DFT results

## K<sub>6</sub>MnS<sub>4</sub> in No. 186
r2SCAN+rVV10 results
m<sub>h</sub>* (ab plane): 26 m0
m*<sub>h</sub>,∥c: 4.1 m0

## TbDyO2(CN2) in P3m1
r2SCAN results
mean atomic volume: 14.0 A^3/atom

## Sc3Ag2Zn9 in Immm
r2SCAN results
mean atomic volume: 16.6 A^3/atom

## Ti<sub>8</sub>Si<sub>2</sub>C<sub>3</sub>N<sub>3</sub> in No. 164
r2SCAN results
spectral width of the hyperbolic regime: 0.00 eV
mean imaginary dielectric constant ε₂ due to interband transitions at wavelengths of 800 to 2500 nm: 43

## TiTaSe in No. 129
r2SCAN+rVV10 results
reflectance at a wavelength of 450 nm: 42 %
reflectance at a wavelength of 550 nm: 43 %
reflectance at a wavelength of 633 nm: 41 %
reflectance at a wavelength of 650 nm: 41 %

## SnCuNa3Se4 in P2_1/c
r2SCAN+rVV10 shifted to the HSE06 gap results
refractive index n for 589 nm light polarised almost normal to the a–b plane: 2.56
refractive index along the b axis at 589 nm: 2.88
n (λ = 589 nm, E at 9° to a): 2.94

## AuIr2La6Te3 in C2/m
r2SCAN+rVV10 results
free-carrier plasma frequency: 2.55 eV
square root of the mean-square Fermi velocity: 3.27 ×10⁵ m/s
λ × ρ<sub>0</sub>: 27.3 ×10⁻¹⁶ Ω m²
minimum unscreened plasma frequency: 2.17 eV
Drude plasma energy (maximum over directions): 2.75 eV
ρλ product along the best axis: 24.7 ×10⁻¹⁶ Ω m²

## Pt<sub>3</sub>Sb<sub>2</sub> in No. 164
r2SCAN results
ε<sub>2</sub> at 0.5 eV excluding the intraband (Drude) term: 68
ε<sub>2</sub> at 0.75 eV excluding the intraband (Drude) term: 46
ε<sub>2</sub> at 1 eV excluding the intraband (Drude) term: 37
ε<sub>2</sub> at 1.25 eV excluding the intraband (Drude) term: 34
ε<sub>2</sub> at 1.5 eV excluding the intraband (Drude) term: 25
ε<sub>2</sub> at 2 eV excluding the intraband (Drude) term: 16

## Tl<sub>2</sub>RuW<sub>3</sub>O<sub>12</sub> in No. 12
r2SCAN results
magnetic moment per atom: 0.00 Bohr magnetons per atom

## HfZrSb in No. 129
r2SCAN results
reflectance at a wavelength of 450 nm: 51 %
reflectance at a wavelength of 550 nm: 51 %
reflectance at a wavelength of 633 nm: 52 %
reflectance at a wavelength of 650 nm: 51 %

## Rb<sub>2</sub>FeSnCl<sub>6</sub> in No. 71
r2SCAN+U+rVV10 shifted to the HSE06 gap results
refractive index n (λ → ∞): 1.89
high-frequency dielectric constant ε<sub>∞</sub>: 3.59
real part of the complex refractive index at 589 nm: 1.97
Abbe value: 14
E<sub>onset</sub> (direct absorption, α = 1/μm): 3.31 eV
theoretical onset energy in excess of the band gap E<sub>g</sub>: 0.21 eV

## Zn<sub>4</sub>Ga in No. 12
r2SCAN results
theoretical bandgap energy: 0.00 eV

## AuScSnS3 in Pnma
r2SCAN results
electron DOS mass m<sub>de</sub>: 1.3 m0
N<sub>C</sub> (300 K): 3.6e+19 per cm³
energy of the next conduction band above the lowest one: 0.00 eV
hole effective mass m<sub>h</sub>*: 0.60 m0
m*<sub>DOS</sub>,h: 1.1 m0
effective density of states at the valence band edge at 300 K: 3.1e+19 per cm³

## LiVO<sub>2</sub>F<sub>2</sub> in No. 11
r2SCAN results
mean atomic volume: 10.9 A^3/atom

## MgSnSb2 in I-42d, 121Sb Mössbauer spectrum
r2SCAN+rVV10 results
isomer shift (IS) at the Sb site relative to InSb: 0.28 mm/s
signed quadrupole coupling constant (QCC) of Sb: 14.63 mm/s
electric field gradient V<sub>zz</sub> at Sb: -33.4 ×10²¹ V/m²
asymmetry parameter of the electric field gradient at Sb: 0.66

## Sc<sub>6</sub>Mg<sub>5</sub>Al in No. 65
r2SCAN results
remark: metallic, and in good metals electrons carry most of the heat
K/G: 1.56
speed of longitudinal sound waves: 6.36 km s⁻¹
v<sub>t</sub>: 3.74 km s⁻¹
Debye velocity: 4.14 km s⁻¹
Debye characteristic temperature: 437 K
minimum lattice thermal conductivity κ<sub>min</sub>: 0.97 W m⁻¹ K⁻¹